## ZrCp2Cl2 adsorbed on bare Cu(111), adsorbed without dissociation, 1.14/nm²
rev-vdW-DF2 results
shortest bond from adsorbate Cl to surface Cu: 2.50 Å